[r2SCAN] K3Bi2V3O12 in C2/c: calculated band gap = 3.23 eV
[r2SCAN+U] Hg4Ti6Ta4O25 in P2/c, (100) surface: ionization potential = 6.47 eV
[r2SCAN] cubic Ca2BeWO6 in Fm-3m: magnetic moment = 0.00 μB/atom
[r2SCAN] NaLaS2 in C2/m: formation energy = -2.10 eV/atom